| Formula | Symmetry | System | Functional | Result |
|---|---|---|---|---|
| Zr8Au | I4/mmm | (100) surface, 4.8 Å film | r2SCAN meta-GGA | surface energy per unit area 1.84 J/m² |
| HfSbSe4 | C2/m | sheet, 4 layers | optB88-vdW | electron work function 6.12 eV |
| La5In3 | C2/c | neutral La-on-In antisite (next to 2 In and 8 La), 32-atom cell | HSE06 hybrid DFT | DOS within ~0.4 eV of EF 0.790 states/eV per atom |
| Ga2AlP2Sb | Cm | (010) surface, 6.0 Å film | DFT (PBEsol) | electron affinity χ 5.05 eV |